When a sheet of Bi2Se3 is calculated with r²SCAN, the mean in-plane Young's modulus of the sheet is 65.73 N/m.
When a sheet of ZrS2 is calculated with LDA, the mean in-plane Young's modulus of the sheet is 78.30 N/m.
When a sheet of BaSb2Te4 is calculated with PBEsol, the mean in-plane Young's modulus of the sheet is 60.46 N/m.
We ran rev-vdW-DF2 on a sheet of WS2 and found that its mean in-plane Young's modulus of the sheet is 147.2 N/m.
We ran PW91 on a sheet of HfSSe and found that its mean in-plane Young's modulus of the sheet is 73.84 N/m.
When a sheet of SnSe2 is calculated with PET-OMAD-S (machine-learned potential), the mean in-plane Young's modulus of the sheet is 52.67 N/m.
When a sheet of ordered HfNCl0.75Br0.25 is calculated with PET-MAD-S 1.6 (machine-learned potential), the mean in-plane Young's modulus of the sheet is 138.8 N/m.
When a sheet of CdCl2 is calculated with PBEsol, the mean in-plane Young's modulus of the sheet is 27.31 N/m.
We ran PET-OMat-S+D3(BJ) (machine-learned potential) on a sheet of BAs and found that its mean in-plane Young's modulus of the sheet is 114.2 N/m.
When a sheet of CdSe is calculated with optB88-vdW, the mean in-plane Young's modulus of the sheet is 21.38 N/m.
When a sheet of InS is calculated with PBE, the mean in-plane Young's modulus of the sheet is 53.88 N/m.
We ran PBEsol on a sheet of MoS2 and found that its mean in-plane Young's modulus of the sheet is 134.0 N/m.
We ran PBE on a sheet of GeSb2Te4 and found that its mean in-plane Young's modulus of the sheet is 84.70 N/m.
We ran PET-MAD-S 1.6 (machine-learned potential) on a sheet of ordered GeS0.5Se0.5 (remark: doubtful: it relaxed to a cell whose proportions differ from the given one's by over 8%) and found that its mean in-plane Young's modulus of the sheet is 27.26 N/m.
We ran PBE on a sheet of HfSe2 and found that its mean in-plane Young's modulus of the sheet is 66.46 N/m.
We ran PBEsol on a sheet of ordered SnS0.5Se0.5 and found that its mean in-plane Young's modulus of the sheet is 37.52 N/m.
We ran PBE+D4 on a sheet of AlN and found that its mean in-plane Young's modulus of the sheet is 115.2 N/m.
When a sheet of SnS2 is calculated with PBE, the mean in-plane Young's modulus of the sheet is 65.91 N/m.
When a sheet of ZrSe2 is calculated with LDA, the mean in-plane Young's modulus of the sheet is 65.35 N/m.
When a sheet of PtSe2 is calculated with PET-OMat-S (machine-learned potential), the mean in-plane Young's modulus of the sheet is 54.98 N/m.
When a sheet of HfS2 is calculated with PBEsol, the mean in-plane Young's modulus of the sheet is 81.74 N/m.
We ran PBEsol on a sheet of BiCl3 and found that its mean in-plane Young's modulus of the sheet is 6.71 N/m.
We ran MACE-MPA-0 (machine-learned potential) on a sheet of CaO and found that its mean in-plane Young's modulus of the sheet is 128.5 N/m.
When a sheet of ScBiSe2Te is calculated with PET-MAD-S 1.6+D3(BJ) (machine-learned potential), the mean in-plane Young's modulus of the sheet is 65.61 N/m.
When a sheet of PtS2 is calculated with SevenNet-l3i5 (machine-learned potential), the mean in-plane Young's modulus of the sheet is 57.60 N/m.
When a sheet of MoW2Te6 is calculated with Stillinger-Weber (force field), the mean in-plane Young's modulus of the sheet is 82.66 N/m.
We ran PET-OMat-S (machine-learned potential) on a sheet of GaS and found that its mean in-plane Young's modulus of the sheet is 68.92 N/m.
We ran PET-OMat-S+D3(BJ) (machine-learned potential) on a sheet of InSbTe3 and found that its mean in-plane Young's modulus of the sheet is 48.68 N/m.
We ran MACE-MPA-0 (machine-learned potential) on a sheet of ZrSSe and found that its mean in-plane Young's modulus of the sheet is 85.18 N/m.
We ran GFN1-xTB (tight binding) on a sheet of ordered W0.5Mo0.5Se2 and found that its mean in-plane Young's modulus of the sheet is 90.14 N/m.
When a sheet of MoSe2 is calculated with revPBE, the mean in-plane Young's modulus of the sheet is 94.42 N/m.
When a sheet of BN is calculated with PBE, the mean in-plane Young's modulus of the sheet is 273.0 N/m.